When gaseous GeMe(OH) (name: hydroxo(methyl)germanium) is calculated with r2SCAN-D4//ωB97X-D3(BJ) (remark: not checked against measurements), the vertical ionisation energy (VIE) is 8.60 eV, the adiabatic ionisation energy is 8.30 eV, the EA (vertical) is 0.26 eV, the adiabatic electron affinity is 0.42 eV and the anion VDE is 0.49 eV.
We ran r2SCAN-D4//ωB97X-D3(BJ) on gaseous PbO2 (name: lead dioxide) (remark: not checked against measurements) and found that its vertical ionisation energy (VIE) is 10.32 eV, its ionization energy (adiabatic, cation rearranged) is 7.29 eV, its EA (vertical) is 1.01 eV, its adiabatic electron affinity is 2.29 eV and its anion VDE is 2.87 eV.
When gaseous In(SH)2 (name: bis(sulfanyl)indium) is calculated with CCSD(T)//ωB97X-D3(BJ) (remark: not checked against measurements), the vertical ionisation energy (VIE) is 8.01 eV, the adiabatic ionisation energy is 7.18 eV, the EA (vertical) is 2.15 eV, the adiabatic electron affinity is 2.69 eV and the anion VDE is 3.03 eV.
When gaseous CoCl(CO)2 (name: dicarbonylchlorocobalt) is calculated with ωB97M-V//ωB97X-D3(BJ) (remark: not checked against measurements), the vertical ionisation energy (VIE) is 8.96 eV and the adiabatic ionisation energy is 8.45 eV.
When gaseous Te(OH) (name: hydroxotellurium) is calculated with PBE0-D3(BJ)//ωB97X-D3(BJ) (remark: not checked against measurements), the vertical ionisation energy (VIE) is 8.66 eV, the adiabatic ionisation energy is 8.58 eV, the EA (vertical) is 1.61 eV, the adiabatic electron affinity is 1.75 eV and the anion VDE is 1.81 eV.
When gaseous AlMe2(CH2Ph) (name: (benzyl)dimethylaluminium) is calculated with B2GP-PLYP-D3(BJ)//ωB97X-D3(BJ), the vertical ionisation energy (VIE) is 8.13 eV and the adiabatic ionisation energy is 7.62 eV.
We ran B2GP-PLYP-D3(BJ)//ωB97X-D3(BJ) on gaseous GaH3(NH3) (name: amminetrihydridogallium) (remark: not checked against measurements) and found that its vertical ionisation energy (VIE) is 9.95 eV and its adiabatic ionisation potential (AIP) for forming the cation as weakly bound fragments is 8.55 eV.
When gaseous ReO3(NH2) (name: amidotrioxorhenium) is calculated with ωB97M-V//ωB97X-D3(BJ) (remark: not checked against measurements), the vertical ionisation energy (VIE) is 11.20 eV, the adiabatic ionisation energy is 10.88 eV and the adiabatic electron affinity is 1.53 eV.
When gaseous SiMe(OMe)3 (name: trimethoxy(methyl)silane) is calculated with B2GP-PLYP-D3(BJ)//ωB97X-D3(BJ) (remark: not checked against measurements), the vertical ionisation energy (VIE) is 10.24 eV and the adiabatic ionisation energy is 9.50 eV.
When gaseous IrO2(OH) (name: hydroxodioxoiridium) is calculated with B2GP-PLYP-D3(BJ)//ωB97X-D3(BJ) (remark: not checked against measurements; the double hybrid and the other functionals disagree; spin-contaminated), the vertical ionisation energy (VIE) is 11.85 eV and the adiabatic ionisation energy is 10.95 eV.
When gaseous GeCl2(OH) (name: dichloro(hydroxo)germanium) is calculated with r2SCAN-D4//ωB97X-D3(BJ) (remark: not checked against measurements), the vertical ionisation energy (VIE) is 9.42 eV, the adiabatic ionisation energy is 8.35 eV, the EA (vertical) is 2.33 eV, the adiabatic electron affinity is 3.38 eV and the anion VDE is 4.16 eV.
We ran PBE0-D3(BJ)//ωB97X-D3(BJ) on gaseous ZrF4(PMe3) (name: tetrafluoro(trimethylphosphine)zirconium) (remark: not checked against measurements) and found that its vertical ionisation energy (VIE) is 9.64 eV and its adiabatic ionisation energy is 8.28 eV.
When gaseous TiCl(OMe)3 (name: chlorotrimethoxotitanium) is calculated with B2GP-PLYP-D3(BJ)//ωB97X-D3(BJ) (remark: not checked against measurements), the vertical ionisation energy (VIE) is 10.38 eV, the adiabatic ionisation energy is 9.37 eV, the adiabatic electron affinity is 0.73 eV and the anion VDE is 1.48 eV.
We ran ωB97M-V//ωB97X-D3(BJ) on gaseous GaF2Br (name: bromodifluorogallium) and found that its vertical ionisation energy (VIE) is 11.84 eV.
When gaseous GeBr2 (name: dibromogermylene) is calculated with ωB97M-V//ωB97X-D3(BJ), the vertical ionisation energy (VIE) is 9.89 eV.
We ran ωB97M-V//ωB97X-D3(BJ) on gaseous i-C3F7OCH3 (name: heptafluoroisopropyl methyl ether) and found that its vertical ionisation energy (VIE) is 11.78 eV and its adiabatic ionisation energy is 10.86 eV.
When gaseous Ni(EtCp)2 (name: bis(ethylcyclopentadienyl)nickel) is calculated with r2SCAN-D4//ωB97X-D3(BJ), the vertical ionisation energy (VIE) is 6.10 eV and the adiabatic ionisation energy is 5.76 eV.
We ran B2GP-PLYP-D3(BJ)//ωB97X-D3(BJ) on gaseous CrS (name: chromium monosulfide) (remark: not checked against measurements) and found that its vertical ionisation energy (VIE) is 7.60 eV, its adiabatic ionisation energy is 7.59 eV, its EA (vertical) is 1.66 eV, its adiabatic electron affinity is 1.65 eV and its anion VDE is 1.66 eV.
When gaseous ZrF2(NMe2) (name: (dimethylamido)difluorozirconium) is calculated with ωB97M-V//ωB97X-D3(BJ) (remark: not checked against measurements), the vertical ionisation energy (VIE) is 6.80 eV, the adiabatic ionisation energy is 6.66 eV, the EA (vertical) is 0.49 eV, the adiabatic electron affinity is 0.57 eV and the anion VDE is 0.59 eV.
When gaseous CrO(OH) (name: hydroxooxochromium) is calculated with CCSD(T)//ωB97X-D3(BJ) (remark: not checked against measurements), the vertical ionisation energy (VIE) is 8.89 eV and the adiabatic electron affinity is 1.04 eV.
When gaseous MoMeF5 (name: pentafluoro(methyl)molybdenum) is calculated with r2SCAN-D4//ωB97X-D3(BJ) (remark: not checked against measurements), the vertical ionisation energy (VIE) is 11.42 eV, the ionization energy (adiabatic, cation rearranged) is 8.83 eV, the EA (vertical) is 2.50 eV, the adiabatic electron affinity is 3.16 eV and the anion VDE is 3.58 eV.
When gaseous Si(OEt)3 (name: triethoxosilicon) is calculated with ωB97M-V//ωB97X-D3(BJ) (remark: not checked against measurements), the vertical ionisation energy (VIE) is 7.30 eV, the adiabatic ionisation energy is 5.68 eV, the EA (vertical) is 0.57 eV, the adiabatic electron affinity is 1.59 eV and the anion VDE is 2.43 eV.
When gaseous YMe3 (name: trimethylyttrium) is calculated with PBE0-D3(BJ)//ωB97X-D3(BJ) (remark: not checked against measurements), the vertical ionisation energy (VIE) is 8.18 eV, the adiabatic ionisation energy is 7.67 eV, the EA (vertical) is 0.69 eV, the adiabatic electron affinity is 0.79 eV and the anion VDE is 0.86 eV.
When gaseous CoCl2(py) (name: dichloro(pyridine)cobalt) is calculated with r2SCAN-D4//ωB97X-D3(BJ) (remark: not checked against measurements), the vertical ionisation energy (VIE) is 8.43 eV, the adiabatic ionisation energy is 8.07 eV, the EA (vertical) is 1.72 eV, the adiabatic electron affinity is 1.71 eV and the anion VDE is 1.91 eV.